compound, space group, system, theory, result
tetragonal CsTlF₂, P4/mmm, -, HSE06@PBE, theoretical band gap 4.17 eV
PbSn, I-4m2, -, GGA-PBE, density of states within about 0.2 eV of the Fermi level 0.582 states/eV per atom; mean Fermi velocity 11.80 10⁵ m/s
monoclinic SnGe₃SeTe₃, Cm, -2% biaxial strain in the (001) plane, GGA-PBE, volume 27.5 Å³ per atom
SrZrPd4Si4, P4mm, -, GGA-PBE, volume 17.5 Å³ per atom